Calculated properties

crystal	system	functional	remark	E_f + E_m (lowest formation energy, long-range migration barrier), q = +2 [eV]
O-vacancy defect in low-density a-InGaZnO4 (5.24 g cm⁻³)	sample #4 (168 atoms), Fermi level at the CBM, relative to ½O2	HSE	a learned potential made the glass; not checked against measurements	4.05